Calculated properties

- Ge–Si bond oxidation reaction between GeH2(OH)-SiH3 (cluster representation of SiGe) and the aqueous H2O2/HCl system, stepwise oxidation mechanism, with 3 additional explicit waters, etchant as a preformed complex at 1 M: r2SCAN-D4/SMD//B3LYP-D4 (remark: this method missed its lab check; no saddle was found, so a constrained structure stands in for it) ΔG(isolated reactants → transition state 2) for cleavage of the Ge–Si bond at 25 °C 74.3 kJ mol⁻¹